Relaxed structures from a DFT study of the aqueous cleavage of the Si-Si bond of SiH(SiH3)2-SiH3 (a cluster model of silicon) by HF; 4 further explicit waters

They can include metastable forms and fragments. Learned potentials proposed many of the starting structures.

The reactants' complex (1 F, 19 H, 4 O and 4 Si atoms, singlet), relaxed in B3LYP-D4 in a continuum of water:
28
pbc="F F F"
Si -0.372 -2.417 -1.601
Si 0.432 -0.231 -1.318
Si 0.384 0.908 -3.368
Si 2.636 -0.308 -0.519
F -2.735 1.788 1.092
O -2.545 -0.95 1.258
O -0.574 2.815 1.314
O 1.048 1.097 2.503
O -0.094 -1.364 2.409
H -0.288 -3.178 -0.326
H -1.786 -2.415 -2.059
H 0.449 -3.123 -2.62
H -0.433 0.487 -0.348
H 0.883 2.301 -3.212
H -0.999 0.965 -3.913
H 1.248 0.21 -4.356
H 3.146 1.054 -0.214
H 2.739 -1.143 0.706
H 3.509 -0.909 -1.563
H -1.803 2.226 1.172
H -2.653 0.024 1.196
H -3.271 -1.246 1.828
H -0.196 2.99 0.437
H 0.054 2.169 1.758
H 0.652 0.186 2.479
H 1.159 1.304 3.443
H 0.392 -1.983 1.844
H -0.979 -1.258 1.977

The products' complex (1 F, 19 H, 4 O and 4 Si atoms, singlet), relaxed in B3LYP-D4 in a continuum of water:
28
pbc="F F F"
Si 0.441 -3.131 -1.159
Si -0.896 -1.22 -0.861
Si -2.229 -1.197 1.073
Si -2.182 2.609 -0.984
F -1.974 -1.265 -2.132
O 0.918 -1.006 1.065
O 3.116 -0.187 -0.407
O 2.316 2.405 0.04
O 0.731 1.481 2.073
H 1.799 -2.763 -1.641
H 0.579 -3.878 0.117
H -0.178 -4.036 -2.166
H -0.179 0.054 -1.099
H -1.878 -2.34 1.956
H -3.668 -1.316 0.713
H -2.044 0.064 1.836
H -1.357 2.51 -2.211
H -2.987 1.373 -0.827
H -3.092 3.776 -1.09
H 0.817 -0.125 1.519
H 2.376 -0.598 0.1
H 1.01 -1.663 1.772
H 2.999 -0.503 -1.316
H 2.683 1.516 -0.192
H 3.08 2.934 0.315
H -1.302 2.775 0.198
H 1.273 1.925 1.373
H -0.173 1.805 1.935

An intermediate (1 F, 19 H, 4 O and 4 Si atoms, singlet), relaxed in B3LYP-D4 in a continuum of water:
28
pbc="F F F"
Si 0.73 0.213 -1.757
Si -1.322 1.151 -1.12
Si -1.932 1.404 1.129
Si -0.338 3.417 -1.148
F -2.146 -0.586 -1.185
O 2.514 -3.245 -0.197
O 0.843 -2.224 1.495
O 1.686 0.177 1.993
O -1.482 -2.412 0.528
H 1.02 0.583 -3.173
H 1.846 0.779 -0.945
H 0.835 -1.271 -1.673
H -2.299 1.539 -2.179
H -2.86 2.562 1.28
H -0.731 1.74 1.951
H -2.584 0.236 1.785
H 0.705 3.708 -0.108
H 0.344 3.766 -2.441
H -1.342 4.522 -0.97
H 2.491 -4.216 -0.218
H 2.266 -2.968 -1.095
H 1.489 -2.637 0.824
H -0.117 -2.248 1.09
H 1.135 -1.263 1.665
H 0.962 0.81 2.138
H 2.167 0.53 1.226
H -2.141 -2.356 1.238
H -1.74 -1.708 -0.131
